Within r2SCAN with a full core hole, an O atom (neighbours Ga at 1.83 Å (which has 4 O), Zn at 1.91 Å (5 O), In at 2.14 Å (5 O)) in amorphous InGaZnO4 cooled from the melt at 3 K/ps (defect-free, melt-quenched sample 1, broadened by 1 eV, energy scale aligned to the experimental peak of ZnO) (remark: not checked against measurements; a learned potential made the glass) is found to have a peak cross-section of the O K-edge absorption (the only peak) of 1.17 Mb.